Simulation summary

rev-vdW-DF2 predicts that CH3CH2OH* dissociation to CH3CH2O* + H* on N(CH3)2/Mo(110) with 4.5 N(CH3)2 species/nm² (surface cell area 1.12 nm²) (remark: not checked against measurements; the layer rearranges into a higher form than its reference, and a lower one may exist) has a reaction energy relative to isolated adsorbed species, without coadsorbate interactions of -1.60 eV.

r²SCAN on r²SCAN+rVV10 geometries predicts that the reaction Si-C + H2 → Si-H + H-C of one molecule with one Si-C bond in hydrogenated amorphous silicon carbonitride (SiCN:H) with 21% H (modelled as Si46N32C26H28) (lowest found in a search over such bonds) (remark: the same calculation in r2SCAN+rVV10 missed its lab check on reaction energies; the glass is a bond-switching model; this glass's gap and easiest reactions may be those of defects) has a reaction energy relative to the gas-phase molecule and the pristine glass (negative = exothermic) of -1.42 eV.